Computed values

## a CuInP2S6-type monolayer of CuSbP2Se6, in a form with no polar shift, on its own relaxed lattice
r2SCAN results
remark: not checked against measurements
relative energy (polar phase taken as zero): 145.22 meV per 10-atom cell

## AgSbP2Se6 (monolayer, CuInP2S6-type), antipolar phase with polarization reversed in every other row of cells, on the polar lattice
LDA results
remark: not checked against measurements
relative energy (polar phase taken as zero): 42.2 meV per 10-atom cell

## CuBiP2S6 (monolayer, CuInP2S6-type), PE phase, fixed FE cell
r2SCAN results
remark: not checked against measurements
relative energy (polar phase taken as zero): 301.33 meV per 10-atom cell